Simulation summary

Within DFT (PBE), tetragonal GaBP2 (P-4m2, no. 115) is found to have an E_form of -0.20 eV atom⁻¹.

When RuSi2 (phase not stated) is measured, the formation enthalpy is -16 kcal/mol (298 K). cubic RuSi2 (Fm-3m, no. 225) was studied in PET-OMat-S (machine-learned potential), where its E_form equals -0.29 eV atom⁻¹.

Within DFT-LDA, Hf2Zr2SnS10 (R-3m) (remark: doubtful: it includes the strain energy of another functional's geometry) is found to have an E_form of -1.41 eV atom⁻¹.

trigonal ZnPtSe2 (P-3m1, no. 164) was studied in DFT (PBE), where its E_form equals -0.18 eV atom⁻¹.

Within DFT (r2SCAN), orthorhombic PdAs (Cmc2_1, no. 36) (remark: doubtful: it includes the strain energy of another functional's geometry) is found to have an E_form of -0.32 eV atom⁻¹.

rhombohedral ordered In0.2Ga0.8P0.6As0.4 (R3m, no. 160) was studied in DFT (PBE) (remark: doubtful: it includes the strain energy of another functional's geometry), where its E_form equals -0.32 eV atom⁻¹.

Within DFT (PBE), orthorhombic CuFe5Pt2 (Cmmm, no. 65) is found to have an E_form of -0.09 eV atom⁻¹.

Within PET-OMat-S (machine-learned potential), tetragonal ordered Ta0.5Nb0.5Pt3 (P4/mmm, no. 123) is found to have an E_form of -0.56 eV atom⁻¹.

Within r²SCAN+D3(BJ), hexagonal ordered W0.5Mo0.5SSe (P-6m2, no. 187) is found to have an E_form of -0.83 eV atom⁻¹.

hexagonal Ge5Si (P-62m, no. 189) was studied in PBE+rVV10L (remark: doubtful: it includes the strain energy of another functional's geometry), where its E_form equals 0.02 eV atom⁻¹.

Within SCAN, tetragonal ordered Cd0.5Zn0.5S (P-4m2, no. 115) (remark: doubtful: it includes the strain energy of another functional's geometry) is found to have an E_form of -0.85 eV atom⁻¹.

RbTeSeO6 (Imma) was studied in DFT (r2SCAN) (remark: doubtful: it includes the strain energy of another functional's geometry), where its E_form equals -1.07 eV atom⁻¹.

hexagonal AuInSn2 (P-6m2, no. 187) was studied in DFT (r2SCAN), where its E_form equals -0.02 eV atom⁻¹.

tetragonal ScYN2 (I4_1/amd, no. 141) was studied in DFT-LDA (remark: doubtful: it includes the strain energy of another functional's geometry), where its E_form equals -2.21 eV atom⁻¹.

In the lab, HfN (Fm-3m) shows a formation enthalpy of -368.84 kJ/mol (298 K). WC-type HfN was studied in DFT-LDA (remark: doubtful: it includes the strain energy of another functional's geometry), where its E_form equals -1.81 eV atom⁻¹.

Within rVV10, monoclinic ordered TaMoSe0.5Te3.5 (Pm, no. 6) is found to have an E_form of -0.26 eV atom⁻¹.

Experiment gives TiFeO3 (ilmenite, R-3) a formation enthalpy of -288.5 kcal/mol. Within r²SCAN+rVV10, TiFeO3 (R3c) (remark: doubtful: it includes the strain energy of another functional's geometry) is found to have an E_form of -2.59 eV atom⁻¹.

Measurements on WO3 (Pm-3m) find a formation enthalpy of -843 kJ/mol (ReO3 type). Within DFT (r2SCAN), ReO3-type WO3 (remark: doubtful: it includes the strain energy of another functional's geometry) is found to have an E_form of -2.22 eV atom⁻¹.

Within DFT (PBE), rock-salt NiC is found to have an E_form of 1.03 eV atom⁻¹.

cubic Laves phase ZrV2 was studied in DFT (r2SCAN), where its E_form equals 0.08 eV atom⁻¹.

Within DFT (PBEsol), Rb3TaO8 (I-42m) is found to have an E_form of -1.49 eV atom⁻¹.

Within DFT (PBE), tetragonal Sb2NAs (P-4m2, no. 115) is found to have an E_form of 0.55 eV atom⁻¹.

Within DFT (PBEsol), orthorhombic BaPbZr2O6 (Pmm2, no. 25) is found to have an E_form of -2.98 eV atom⁻¹.

Within DFT (PBE), monoclinic ZrTa4C5 (C2/m, no. 12) is found to have an E_form of -0.72 eV atom⁻¹.

Experimentally, Ge3N4 (phase not stated) has a formation enthalpy of -65.3 kJ/mol, or -0.0967 eV/atom (298 K). γ-Ge3N4 (Fd-3m, no. 227) was studied in revTPSS (remark: doubtful: it includes the strain energy of another functional's geometry), where its E_form equals 0.00 eV atom⁻¹.

Within DFT-LDA, tetragonal Li3Sb (P4/mmm, no. 123) is found to have an E_form of -0.51 eV atom⁻¹.

Within DFT-LDA, orthorhombic ordered In0.5Ga0.5Se (I222, no. 23) is found to have an E_form of -0.40 eV atom⁻¹.

Within DFT (PBEsol), BaMnO3 (P63mc) (remark: not the ground state) is found to have an E_form of -2.35 eV atom⁻¹.

Within PW91, monoclinic BiPTa2O4Se4 (Cm, no. 8) (remark: doubtful: it includes the strain energy of another functional's geometry) is found to have an E_form of -1.31 eV atom⁻¹.

Within DFT-LDA, monoclinic HfTaC2 (P2/m, no. 10) is found to have an E_form of -0.94 eV atom⁻¹.

rhombohedral PdIn2 (R3m, no. 160) was studied in rSCAN (remark: doubtful: it includes the strain energy of another functional's geometry), where its E_form equals -0.27 eV atom⁻¹.

Within DFT (PBEsol), trigonal Cu3In2ScO6 (P-3m1, no. 164) is found to have an E_form of -1.60 eV atom⁻¹.